The recoil ejection of SiH3 from the surface of Si(100)-(2×1):H surface (initially one H per dimer atom) with HCl added at a coverage of 5.1 nm⁻² (single trajectory, recoil energy 4.047 eV, whole SiH3 group kicked along the outward surface normal, 1 Si–Si bond to the surface, group's Si atom 2.39 Å below the topmost atom, 1.18 nm² cell, 0 K) was studied in r2SCAN molecular dynamics, where its instantaneous restoring force experienced by the SiH3 moiety at time 10.43 fs equals 2.16 eV/Å, its instantaneous restoring force experienced by the SiH3 moiety at time 23.01 fs equals 2.18 eV/Å, its instantaneous restoring force experienced by the SiH3 moiety at time 38.41 fs equals 1.75 eV/Å, its instantaneous restoring force experienced by the SiH3 moiety at time 62.61 fs equals 0.93 eV/Å, its instantaneous restoring force experienced by the SiH3 moiety at time 97.7 fs equals 0.29 eV/Å and its instantaneous restoring force experienced by the SiH3 moiety at time 147.89 fs equals -0.04 eV/Å.